- amorphous SiO2 with 4.1 OH groups per square nanometer, reaction O-H* + (O)2SiH(NMe2)* → (O)3SiH* + HNMe2 (later ligand exchange; following O-H* + SiH(NMe2)3 → O-SiH(NMe2)2* + HNMe2 and then O-H* + O-SiH(NMe2)2* → (O)2SiH(NMe2)* + HNMe2; the grafted Si is bonded to two O of the surface), in-plane supercell area 1.45 nm²: r2SCAN+rVV10 (remark: one patch of a glass that a learned potential made) d(H–N) at the TS (bond formed) 1.11 Å, d(Si–O) at the TS (bond formed) 2.57 Å, TS bond length of the O–H bond that is cleaved 1.45 Å, TS bond length of the Si–N bond that is cleaved 1.81 Å, lower limit of the transition-state imaginary frequency 101 1/cm